Q: What does DFT-r2SCAN give for Ba on In's site in ZnInGaO4 [R3m] (ordered model, charge -1)?
A: The minimum principal value of the onsite force-constant tensor Φ_ii of the barium atom is 5.5 eV/Å², the middle eigenvalue of the on-site force-constant matrix of Ba is 14.5 eV/Å² and the largest eigenvalue of the on-site force-constant matrix of Ba is 14.5 eV/Å².